DFT results

We ran DFT (PBEsol) on a neutral Ga-on-Ti antisite defect (next to 10 Ga and 2 Ti) in Ti3Ga5 in Pmmm (32-atom cell, Ga-rich) and found that its defect formation enthalpy ΔH_f is 0.6 eV.
We ran r²SCAN+rVV10 on a neutral Ta vacancy (site 2 of 2) in TaNbAsP in Cc (32-atom cell, from the pure elements) and found that its defect formation enthalpy ΔH_f is 3.9 eV.
We ran DFT (PBEsol) on a neutral missing Pd atom (site 2 of 3) in Mg4NbPd5 in P4/mmm (40-atom cell, from the pure elements) and found that its defect formation enthalpy ΔH_f is 2.5 eV.
When a neutral Hg-on-Cd antisite (site 1 of 3) in MgCd3Hg4Te8 in Pmm2 (32-atom cell, from the pure elements) is calculated with SevenNet-0+D3(BJ) (machine-learned potential), the defect formation enthalpy ΔH_f is 0.6 eV.
When a neutral missing Ba atom (site 1 of 2) in Ba3ScFe2O9 in P-3m1 (30-atom cell, from the pure elements) is calculated with r²SCAN+rVV10 (remark: doubtful: the cell isn't fully relaxed), the defect formation enthalpy ΔH_f is 9.7 eV.
When a neutral native Pd interstitial in K2PdF6 in P-3m1 (27-atom cell, from the pure elements) is calculated with DFT (r2SCAN), the defect formation enthalpy ΔH_f is 2.0 eV.
When a neutral Sb vacancy (site 1 of 2) in VSb2Se4 in C2/m (28-atom cell, from the pure elements) is calculated with DFT-LDA (remark: doubtful: it includes the strain energy of another functional's geometry), the defect formation enthalpy ΔH_f is -0.2 eV.
When a neutral missing Nb atom (site 1 of 3) in NbVC in P3m1 (36-atom cell, from the pure elements) is calculated with DFT-LDA (remark: doubtful: it includes the strain energy of another functional's geometry), the defect formation enthalpy ΔH_f is 4.9 eV.